First-principles data

| Compound | Space group | Case | Theory | Remark | Result |
|---|---|---|---|---|---|
| gaseous SiF2(OMe)⁺ | - | singlet, cation of: difluoro(methoxo)silicon | ωB97X-D3(BJ) | - | Si-F distance (center to ligand) 1.532 Å; Si-O distance 1.530 Å; F-Si-F angle 116 degrees; smallest F-Si-O angle 120 degrees; largest F-Si-O angle 125 degrees |
| AlF2I adsorbate on the Al/Ni-terminated NiAl(110) facet | - | - | rev-vdW-DF2 | a bond is so stretched that an adsorbate may be little more than its pieces | shortest bond from adsorbate Al to surface Ni 2.31 Å; shortest bond from adsorbate Al to surface Al 2.75 Å; shortest bond from adsorbate F to surface Al 1.96 Å; shortest bond from adsorbate I to surface Ni 2.67 Å; shortest bond from adsorbate I to surface Al 2.98 Å; longest Al-F bond length within the adsorbate 1.79 Å |
| elementary step SiBr3Cl* + * → SiBr3* + Cl* on tetragonal WSi2(112) with Si termination | - | - | RPBE//rev-vdW-DF2 | - | energy of the transition state relative to the gas-phase reactant 1.00 eV |
| Be and Si co-doped wurtzite AlN (8.33% and 8.33% of cation sites, respectively) | - | stress-free, one quasi-random Al40Be4Si4N48 cell, single domain | r²SCAN+rVV10 | this method missed its lab check | piezoelectric constant d33 4.8 pm/V; piezoelectric constant d31 -1.9 pm/V; piezoelectric constant d15 -2.1 pm/V; piezoelectric constant d33,f of a clamped film (along c) 3.75 pm/V |
| hydrolytic Si–N scission by liquid H2O in a Si(NH2)2F-NHSiH3 cluster representing silicon nitride | - | 6 further explicit waters, in pure water, associative path | ωB97M-V/SMD//B3LYP-D4 | this method missed its lab check; ωB97M-V's Si-N barriers are far below those from measured etch rates | gas-phase electronic part of the Gibbs energy barrier at 25 °C -2.6 kJ/mol; continuum solvation part of the Gibbs energy barrier at 25 °C -7.7 kJ/mol; zero-point part of the Gibbs energy barrier at 25 °C 13.6 kJ/mol; thermal enthalpy part of the Gibbs energy barrier at 25 °C -7.4 kJ/mol; entropic (-TΔS) part of the Gibbs energy barrier at 25 °C 63.8 kJ/mol |
| clean (0001) facet of Ru | - | reaction TiCl4 → TiCl3* + Cl* at a full inhibitor layer of butanethiol (bound by BuSH → C4H9S* + ½ H2; 5.7 per nm²), less one molecule per cell,, 1.57 nm² cell, gas at 10 Pa | transition-state theory on rev-vdW-DF2//r²SCAN+rVV10 | not checked against measurements; each molecule is taken to wait as the bound ion; from a constrained structure, not a true saddle; the adsorbed precursor is ionized, so this holds only at about one per cell; the inhibitors move aside, over an unknown barrier; the top may be a constrained point on the way into the layer; with estimated vibrations | log10 of the rate constant of the reaction from the adsorbed state in s⁻¹ (250 °C) 2.2 |
| A-La2O3 | - | Sb interstitial defect (Sb_i), in the lowest form on its migration path | DFT-PBEsol | not checked against measurements | relaxation volume (charge -1, Fermi level at the valence band top) 44.1 Å³; relaxation volume (charge -1, Fermi level at the conduction band bottom) 43.8 Å³ |
| 4-layer stack of InSe in AbbA BccB AbbA BccB stacking | - | sites lettered from the bottom, anions in capitals, doped by two symmetric gates, carriers at 300 K, atoms held fixed | rev-vdW-DF2 with spin-orbit coupling | not checked against measurements | share of the carriers on layer 1 from the bottom with 3×10¹³ holes per cm² 0.20; share of the carriers on layer 2 from the bottom with 3×10¹³ holes per cm² 0.30; share of the carriers on layer 3 from the bottom with 3×10¹³ holes per cm² 0.30; share of the carriers on layer 4 from the bottom with 3×10¹³ holes per cm² 0.20; share of the carriers on layer 1 from the bottom with 1×10¹³ holes per cm² 0.17; share of the carriers on layer 2 from the bottom with 1×10¹³ holes per cm² 0.32 |
| a-HfO2 with OH coverage of 6.7 nm⁻² | - | surface O atom (bonded to Hf, and to Hf of the adsorbate; level with the adsorbate-free surface's top heavy atom) beside the adsorbed product of the step O-H* + Hf(NMe2)4 → O-Hf(NMe2)3* + HNMe2, coverage 0.84 per nm² | r²SCAN ΔSCF on r²SCAN+rVV10 geometries | its lab check passed, but had no case like this; one small patch, and a learned potential made the glass; the product may have lower forms | core-level O 1s binding energy (from the vacuum level of the adsorbate-free surface, calibrated to one measured line) 534.47 eV; core-level O 1s binding-energy shift (relative to the substrate's own line) 0.12 eV; initial-state part of the O 1s shift (relative to the substrate's own line) -0.08 eV; final-state (screening) part of the O 1s shift (relative to the substrate's own line) 0.20 eV |
| the second transition state in the aqueous cleavage of the Zr-O bond of Zr(OH)3-OZr(OH)3 (a cluster model of ZrO2) by F⁻ | - | 3 further explicit waters, etchant at 1 mol/L, a path on which the metal first binds the new group; at this point: Zr-O breaks | B3LYP-D4/C-PCM | - | Zr-O distance (bond to the leaving group) 3.326 Å; magnitude of the imaginary frequency 86 cm-1 |
| amorphous ZrO2 network | - | reaction Zr-O + NH3 → Zr-NH2 + H-O of one molecule with one Zr-O bond, at one 2.02 Å bond picked for a low transition state, with the attacked Zr bonded to 6 O, and the leaving O to 3 Zr at angles of 130° and 132° to the bond | transition-state theory on r²SCAN+rVV10 | not checked against measurements; a learned potential made the glass; other bonds change too; may be several orders of magnitude too high; the search is unsure in glasses with a metal; includes the molecule's move from another atom, where it may react more easily; the attacked bond doesn't fully break; no tunnelling or back reaction | log10 of the rate constant in s⁻¹ (once the molecule is beside the bond, 25 °C) 2.2 |
| reaction SiH2Cl2* → SiH2Cl* + Cl* on Co/Si-terminated CoSi(100) precovered with 8.5 Cl per nm² | - | 1.17 nm² cell | harmonic transition-state theory on optB88-vdW//rev-vdW-DF2 | the same calculation in rev-vdW-DF2 missed its lab check on clean surfaces' barriers; the layer rearranges into a higher form than its reference, and a lower one may exist | log10 of the reaction probability per collision from the gas (300 °C, if the layer doesn't block it) -31.0 |
| low-density non-crystalline InGaZnO4 (mass density 5.53 g/cm³) | - | O atom (of a hydroxyl; neighbours Zn at 2.19 Å (which has 4 O), In at 2.20 Å (5 O), In at 2.28 Å (6 O); H at 0.971 Å; 0.97 Å from the defect) at an O vacancy holding two H (charge +2; as one H on metal and a hydroxyl; the missing O was bonded to 1 In and 2 Ga; nearest metals Ga at 1.7 Å, In at 2.2 Å, Ga at 2.5 Å, Zn at 3.0 Å and Ga at 3.5 Å) | LAK on r²SCAN geometries | such values missed their lab check; a learned potential made the glass | quadrupole coupling C_Q of ¹⁷O -6.29 MHz; field-gradient asymmetry η 0.72 |
| cleavage of the Ti–O bond by aqueous HF2⁻ in the Ti(OH)2F-OTi(OH)3 cluster model of TiO2 | - | 3 further explicit waters, etchant at 1 mol/L, an alternative to the lowest path found, a path on which the metal first binds the new group | r²SCAN-D4/SMD//B3LYP-D4 | this method missed its lab check; the metal has fewer neighbors than in many solids, so may react far more easily than its film; the metal may hold too few waters; ωB97M-V's barriers on metals are below measured ones; forms with a further bridge, which can be much lower, were left out | Gibbs energy barrier at 25 °C (largest rise from the reactants or any minimum reached first) 65.4 kJ/mol |
| hydrogen-passivated silicon (001) 2×1 surface at +1.5% strain parallel to the surface | - | reaction Si2H6(g) + H* → SiH3* + SiH4(g) (exchange with a surface group; the molecule's Si atom gives one of its own H atoms to the leaving group, and takes the surface's) at a surface Si atom, 2.44 nm² cell | HSE06-D3(BJ)//r²SCAN+rVV10 | not checked against measurements | adsorption energy before reaction (negative if bound) -0.55 eV; reaction energy (from the separated reactants to the separated products) -0.39 eV; reaction energy (from the separated reactants to the adsorbed products, before desorption) -0.61 eV; desorption energy of the gaseous product 0.22 eV |
| isolated neutral Rb–Lu atom pair | - | lowest electronic state found, relative to the separate atoms | scalar-relativistic CCSD(T) | not checked against measurements | interaction energy (1 Å apart) 219.3 eV; interaction energy (1.1 Å apart) 145.1 eV; interaction energy (1.2 Å apart) 97.16 eV; interaction energy (1.3 Å apart) 66.33 eV; interaction energy (1.4 Å apart) 46.20 eV; interaction energy (1.5 Å apart) 32.72 eV |
| amorphous oxide with a metal composition of In:Ga:Zn = 3:1:1 | - | Ga atom (bonded to 5 O at 1.88 to 2.00 Å), defect-free, quenched sample 4 | DFT-r2SCAN | such values missed their lab check; a learned potential made the glass | quadrupole coupling C_Q of ⁷¹Ga -10.4 MHz; field-gradient asymmetry η 0.78 |
| amorphous oxide with a metal composition of In:Ga:Zn = 10:1:1 | - | O atom (bonded to 3 In and 1 Zn; 3.60 Å from the defect) at an O vacancy (charge 0; the missing O was bonded to 2 In and 1 Ga; nearest metals Ga at 1.8 Å, In at 2.1 Å, In at 2.6 Å, In at 3.1 Å and In at 3.2 Å) | DFT-r2SCAN | not checked against measurements; a learned potential made the glass; it may ionize in a larger cell; with the core hole its sign may differ | initial-state O 1s binding-energy shift (relative to its element's mean in the defect-free film) 0.03 eV; initial-state O 1s binding-energy shift (relative to the same atom without the defect) 0.00 eV |
| Hf(NMe2)4 adsorbed on β-Si3N4(0001) with 6.0 F and 6.0 NH per nm² | - | coverage 0.67 per nm², intact | RPA+rSE@PBEsol//r²SCAN+rVV10 | not checked against measurements | adsorption energy (negative if bound) -0.61 eV |
| gas-phase reaction NHNH → H2 + N2 | - | - | optB88-vdW//PBE0-D3(BJ) | not checked against measurements | reaction enthalpy at 298 K -184.2 kJ/mol |
| gaseous WF3Cl3 | - | name: trichlorotrifluorotungsten | ωB97M-V without VV10//ωB97X-D3(BJ) | - | dipole moment 0.79 D |
| a stack of amorphous Al2O3 between TiN(001) electrodes with 5.2 more O per nm² | - | interface 2 | DFT-PBEsol | one small model of the interface; the same calculation in HSE06 failed its lab check on electron barriers | hole barrier from the Fermi level to the oxide's VBM 2.11 eV |
| gaseous WF5(NHtBu)⁻ | - | doublet, anion of: (tert-butylamido)pentafluorotungsten | ωB97X-D3(BJ) | - | shortest W-F distance (center to ligand) 1.888 Å; longest W-F distance (center to ligand) 1.964 Å; W-N distance 1.956 Å; smallest F-W-F angle 86 degrees; largest F-W-F angle 179 degrees; smallest F-W-N angle 86 degrees |
| isolated neutral B–Ar atom pair | - | lowest electronic state found, relative to the separate atoms | scalar-relativistic r²SCAN | not checked against measurements | interaction energy (0.07 Å apart) 11571.9 eV; interaction energy (0.1 Å apart) 6863.1 eV; interaction energy (0.125 Å apart) 4837.5 eV; interaction energy (0.15 Å apart) 3593.2 eV; interaction energy (0.2 Å apart) 2189.3 eV; interaction energy (0.25 Å apart) 1428.1 eV |
| the aqueous cleavage of the Si-Si bond of SiH2(OH)-SiF3 (a cluster model of silicon) by HF2⁻ | - | 3 further explicit waters, etchant at 1 mol/L, associative path | ωB97M-V/SMD//B3LYP-D4 | this method missed its lab check; the change with temperature is unreliable | Gibbs energy barrier at 80 °C (largest rise from the reactants or any minimum reached first) 32.2 kJ/mol; log10 of the Eyring rate per bond in s⁻¹ (80 °C, 1 mol/L of etchant) 8.1 |
| GaN | - | F interstitial defect (F_i), net spin 1 μB at charge 0 and 0 μB at charge -1 | DD-r²SCAN | one charge is never the lowest (negative U) | transition level above valence band (0/-1) 0.96 eV; transition level below conduction band (0/-1) 2.73 eV |
| amorphous oxide with a metal composition of In:Ga:Zn = 2:1:2 | - | Zn atom (bonded to 5 O; 2.58 Å from the defect) at an O vacancy holding two H (charge +2; as one H on metal and a hydroxyl; the missing O was bonded to 3 In and 1 Ga; nearest metals Ga at 1.8 Å, In at 2.3 Å, In at 2.5 Å, In at 2.5 Å and Ga at 3.6 Å) | DFT-r2SCAN | such values missed their lab check; a learned potential made the glass; the sign means little, as η is near 1 | quadrupole coupling C_Q of ⁶⁷Zn -15.8 MHz; field-gradient asymmetry η 1 |
| lone zinc atom on a free-standing one-layer 1H-WSe2 membrane with a top-side Se vacancy dimer | - | at the transition state for passing through | r²SCAN+rVV10 | - | height above the sheet's mid-plane -1.38 Å; Bader charge of Zn 0.36 e; Hirshfeld moment of Zn 0.00 μB; net spin moment 0 μB; shortest Zn-Se distance 2.17 Å; shortest Zn-W distance 2.39 Å |
| reaction H2* → 2 H* on Al-terminated θ-CuAl2(001) precovered with 8.2 CH3 per nm² | - | 1.46 nm² cell | RPBE//rev-vdW-DF2 | the surface itself rearranges | activation barrier from the adsorbed reactant 1.13 eV; reverse activation barrier from the separately adsorbed products 1.14 eV; energy of the transition state relative to the gas-phase reactant 1.14 eV; energy of the transition state less that on the clean surface, both relative to the gas 0.40 eV |
| clean RuAl(110) surface | - | C atom (bonded to 3 H and Si; one of 6 alike) of intact adsorbed SiMe3(NHSiMe3), coverage 1.00 per nm² | r²SCAN ΔSCF on r²SCAN+rVV10 geometries | not checked against measurements; at best metastable, as a reacted form is lower; the hole is probably overscreened in this small cell; a charge-transfer final state, so the main line may lie higher | core-level C 1s binding-energy shift (relative to C bonded to 3 H and Si in gaseous SiMe3(NHSiMe3), after adding the adsorbate-free surface's work function) 0.11 eV; final-state (screening) part of the C 1s shift (relative to C bonded to 3 H and Si in gaseous SiMe3(NHSiMe3), after adding the adsorbate-free surface's work function) -0.94 eV |
| initially clean Pt(111) after adsorption of 3.7 I atoms per nm² | - | 0.80 nm² cell | rev-vdW-DF2//r²SCAN+rVV10 | r2SCAN+rVV10 missed its lab check on level shifts; r2SCAN+rVV10's magnetism here may be an artefact | work function 4.53 eV; change in work function from the unmodified surface -1.40 eV |
| L12 YPd3 | Pm-3m | r2SCAN structure | LAK + Boltzmann transport with a constant mean free path | not checked against measurements | transverse orbital magnetoresistance Δρ/ρ (averaged over three axes, with field times mean free path at 100 T nm) 0.20 %; transverse orbital magnetoresistance Δρ/ρ (averaged over three axes, with field times mean free path at 1000 T nm) 14 %; longitudinal orbital magnetoresistance Δρ/ρ (averaged over three axes, with field times mean free path at 100 T nm) 0.18 %; longitudinal orbital magnetoresistance Δρ/ρ (averaged over three axes, with field times mean free path at 1000 T nm) 10 % |